First-principles data

C4H4N4O [P21/c] / r2SCAN+rVV10 / m_e* along b 5.5 m_0 / m_e* (4° from [100]) 12 m_0 / electron effective mass at 4° from the normal to the ab plane 42 m_0
hafnium orthosilicate [I41/amd] / r2SCAN / effective mass of electrons in the (001) plane 1.7 m_0 / electron effective mass along [001] 17 m_0
PuLi3S4 [P2/c] / r2SCAN / electron effective mass at 6° from the normal to the ab plane 3.1 m_0 / m_e* along b 16 m_0 / m_e* (6° from [100]) 21 m_0
Pb2ZnO2Cl2 [C2/m] / r2SCAN+rVV10 / m_e* (4° from [100]) 0.32 m_0 / m_e* along b 0.47 m_0 / electron effective mass at 4° from the normal to the ab plane 0.97 m_0
C2H5N3O4S2 [P212121] / r2SCAN+rVV10 / m_e* along b 3.2 m_0 / electron effective mass along [100] 24 m_0 / electron effective mass along [001] 31 m_0
AlBiGeO5 [Pbam] / r2SCAN / electron effective mass along [100] 0.45 m_0 / electron effective mass along [001] 0.48 m_0 / m_e* along b 0.89 m_0
AcPm3K4O8 [R-3m] / r2SCAN / effective mass of electrons in the (001) plane 0.76 m_0 / electron effective mass along [001] 0.70 m_0
Hg3Rb2Te2 [C2/m] / r2SCAN+rVV10 / m_e* along b 0.14 m_0 / electron effective mass at 13° from the normal to the ab plane 0.19 m_0 / m_e* (13° from [100]) 0.83 m_0